Simulation summary

## CaF2 in Fm-3m, Ta migration by the interstitial mechanism, path: the lowest for long-range travel, charge +2
r2SCAN results
remark: the supercell may bias an open shell's anisotropy; not checked against measurements
minimum eigenvalue of ΔP_ij = P_ij(saddle) − ⟨P_ij(ground state)⟩, averaged over orientations, P being the elastic dipole tensor (positive for expansion): 1.4 eV
intermediate principal component of the activation elastic dipole, saddle point minus orientation-averaged ground state (positive if it expands the crystal): 7.1 eV
ΔP_max, largest principal elastic dipole of the transition state after subtracting the orientation-averaged ground-state dipole (positive for dilatation of the crystal): 12.1 eV